Calculations on monoclinic MgZnAl4O8 [#8] (+1.5% (001) biaxial strain) with r2SCAN meta-GGA yield a strain energy per atom of 3.747 meV atom⁻¹ and a mean in-plane stress (negative in compression) of 4.343 GPa.
With RPBE+D3, we obtain for 4H-silicon carbide (+2% [11-20] uniaxial strain) a strain energy per atom of 5.828 meV atom⁻¹ and a σ (uniaxial, tension positive) of 8.908 GPa.
With DFT (PBE), we obtain for monoclinic Ba3Cd2As4 [#12] (-1.2% [010] uniaxial strain) a strain energy per atom of 0.841 meV atom⁻¹ and a σ (uniaxial, tension positive) of -0.683 GPa.
With DFT (PBEsol), we obtain for orthorhombic Pb2SbNbO6 [#38] (+1.6% (001) biaxial strain) a strain energy per atom of 4.905 meV atom⁻¹ and a mean in-plane stress (negative in compression) of 3.356 GPa.
Calculations on tetragonal LaCo2GeSi [#107] ((110) biaxial strain, ε_∥ = -2.25%, ε_⊥ = 0) with MACE-MPA-0 (machine-learned potential) yield a strain energy per atom of 15.15 meV atom⁻¹ and a mean in-plane stress (negative in compression) of -6.858 GPa.
With GFN1-xTB (tight binding), we obtain for zinc-blende GaN [F-43m] (+0.75% uniaxial strain along [111]) a strain energy per atom of 0.381 meV atom⁻¹ and a σ (uniaxial, tension positive) of 1.260 GPa.
Calculations on 2H-tungsten ditelluride (+1.5% [1-100] uniaxial strain) with rev-vdW-DF2 yield a strain energy per atom of 2.195 meV atom⁻¹ and a σ (uniaxial, tension positive) of 1.749 GPa.
Calculations on orthorhombic Ag2Co2AlGaO6 [#25] ((001) biaxial strain, ε_∥ = +2.4%, ε_⊥ = 0) with CHGNet 0.3.0 (machine-learned potential) (remark: not the ground state; doubtful: it relaxed to a cell whose proportions differ from the given one's by over 8%) yield a strain energy per atom of 10.30 meV atom⁻¹ and a mean in-plane stress (negative in compression) of 5.387 GPa.
Calculations on a 2D sheet of MnGaAlS4 (+1.5% in-plane uniaxial strain perpendicular to the shortest lattice vector) with MACE-MPA-0 (machine-learned potential) yield a strain energy per atom of 1.002 meV atom⁻¹ and a uniaxial stress as force per unit width (positive for tension) of 1.254 N/m.
With DFT (PBE), we obtain for monoclinic SnGe3Si2N8 [#6] (applied [001]–[010] shear of +1.5%) a strain energy per atom of 0.483 meV atom⁻¹ and a stress in shear of 0.819 GPa.
Calculations on orthorhombic In4TeSe2S [#42] (-1% (001) biaxial strain) with DFT (PBE) yield a strain energy per atom of 0.982 meV atom⁻¹ and a mean in-plane stress (negative in compression) of -0.532 GPa.
Calculations on trigonal Sn3Ge5 [#156] (+1% (0001) biaxial strain) with PET-OMat-S (machine-learned potential) yield a strain energy per atom of 1.952 meV atom⁻¹ and a mean in-plane stress (negative in compression) of 1.076 GPa.
With DFT (PBEsol), we obtain for monoclinic TiSnS4 [#7] (+2.4% (001) biaxial strain) a strain energy per atom of 4.822 meV atom⁻¹ and a mean in-plane stress (negative in compression) of 1.507 GPa.
Calculations on monoclinic AuInSn3 [#9] ((100) biaxial strain, ε_∥ = +1%, ε_⊥ = 0) with DFT (PBE) (remark: doubtful) yield a strain energy per atom of 1.631 meV atom⁻¹.
Calculations on Zr2GeSiO8 [I-4] (+1.2% uniaxial strain along [110]) with DFT (PBE) yield a strain energy per atom of 1.236 meV atom⁻¹ and a σ (uniaxial, tension positive) of 3.346 GPa.
With optB88-vdW, we obtain for tetragonal Sr2ZnN2 [#139] (+2% (001) biaxial strain) a strain energy per atom of 6.345 meV atom⁻¹ and a mean in-plane stress (negative in compression) of 2.609 GPa.
Calculations on monoclinic YSc4N5 [#12] ((001) biaxial strain, ε_∥ = +2%, ε_⊥ = 0) with DFT-LDA yield a strain energy per atom of 14.77 meV atom⁻¹ and a mean in-plane stress (negative in compression) of 9.633 GPa.
Calculations on orthorhombic CdSbSnBr [#59] (-1.5% [010] uniaxial strain) with SevenNet-l3i5 (machine-learned potential) yield a strain energy per atom of 0.494 meV atom⁻¹ and a σ (uniaxial, tension positive) of -0.351 GPa.
Calculations on IrPdSi2 [Pmn21] (+3% biaxial strain in the (001) plane, other dimensions held) with PET-MAD-S 1.6 (machine-learned potential) yield a strain energy per atom of 30.75 meV atom⁻¹ and a mean in-plane stress (negative in compression) of 10.60 GPa.
Calculations on trigonal PtCu [#156] (+2.25% (0001) biaxial strain) with MEAM (force field) yield a strain energy per atom of 11.41 meV atom⁻¹ and a mean in-plane stress (negative in compression) of 5.619 GPa.
Calculations on tetragonal MnCo4Ni3 [#115] ((100) biaxial strain, ε_∥ = +1.6%, ε_⊥ = 0) with MEAM (force field) yield a strain energy per atom of 7.083 meV atom⁻¹ and a mean in-plane stress (negative in compression) of 6.130 GPa.
With PET-MAD-S 1.6 (machine-learned potential), we obtain for MoSiC2 [P3m1] (+4.5% biaxial strain in the (11-20) plane) a strain energy per atom of 62.92 meV atom⁻¹ and a mean in-plane stress (negative in compression) of 19.03 GPa.
With rigid-ion Morse (force field), we obtain for orthorhombic Mg3ZnO4 [#65] (+1.2% (001) biaxial strain) a strain energy per atom of 2.887 meV atom⁻¹ and a mean in-plane stress (negative in compression) of 4.030 GPa.
Calculations on AlSb (aluminum antimonide) (-1% [111] uniaxial strain) with MACE-MPA-0 (machine-learned potential) yield a strain energy per atom of 0.763 meV atom⁻¹ and a σ (uniaxial, tension positive) of -0.818 GPa.